Formula  System  Method  d$_{min}$(Ti-Si) [angstrom]  Nearest-neighbour Ti–Ti spacing (minimum) [angstrom]  Q$_{Bader}$ of solute Ti [e]  Grain boundary expansion relative to the clean boundary, measured along the boundary normal [angstrom]
substitutional Ti (on Si) at the (131) twin interface in Strukturbericht C54 TiSi$_2$  1.37 solute atoms per nm², with a the shortest axis and c the longest  r2SCAN  2.48  2.75  1.12  0.10